First-principles data

compound; space group; case; theory; remark; a_iso(²⁷Al) [MHz]; ²⁷Al dipolar hyperfine coupling b (A_∥ = a_iso + 2b) [MHz]
α-aluminum(III) oxide; R-3c, rhombohedral; complex of Al-site Ca and the Al vacancy, charge -3, spin 1/2, about C1 symmetry, nucleus: Al with 6 O at 1.82 to 1.97 Å, 3.86 Å from the atom with the most spin; HSE06; the isotropic part lacks core polarization; 15.1; 3.85
wurtzite aluminium nitride; P6₃mc, hexagonal; Al-site Os, charge -2, spin 3/2, about C3v symmetry, nucleus: Al with 4 N at 1.82 to 1.93 Å, 2.84 Å from the atom with the most spin, mean of 3 alike; r2SCAN on HSE06 geometries; the isotropic part lacks core polarization; 3.79; 0.64